Calculations on a freestanding (001)-oriented ZrO2 thin film 6 cation layers thick, cut from the ferroelectric orthorhombic Pca2_1 phase (polar axis ∥ c, H2O coverage of 1 per 27 Å² cell on each face, face signs from as-cut P) with HSE06 on r2SCAN+rVV10 geometries (remark: not checked against measurements; the film left that phase as it relaxed, and what it became depends on the search; sensitive to the arrangement of H; the k-mesh can miss a band edge) yield an ionization energy at the positive polar face of 7.78 eV, an IP (P⁻ surface) of 7.87 eV, a χ (P⁺ surface) of 2.44 eV, a P− surface electron affinity of 2.53 eV and a computed energy gap (counting any surface states) of 5.34 eV.
Calculations on a substrate-free ultrathin film of anatase-type TiO2 (parent space group I41/amd, (110) orientation, 12 cation layers) (H2O adsorbed on both faces, 1 per 25 Å² on each) with r2SCAN+rVV10 (remark: the same calculation in HSE06 missed its lab check; sensitive to the arrangement of H; the k-mesh can miss a band edge) yield an ionisation potential from the bulk valence band maximum averaged over the two faces of 7.86 eV.